Calculated properties

Task: estimate the HSE12+SOC result for monoclinic ScGe2SbSe2S3 (Cm, no. 8) (remark: doubtful: the cell and its end members may not have kept one structure).
Answer: energy of mixing from ScGe2SbSe5 and ScGe2SbS5 in the Cm structure 7.870 meV/atom

Task: estimate the RPA@r2SCAN result for ScGe2SbSeS4 (Cm) (remark: doubtful: the cell and its end members may not have kept one structure).
Answer: energy of mixing from ScGe2SbSe5 and ScGe2SbS5 in the Cm structure 6.548 meV/atom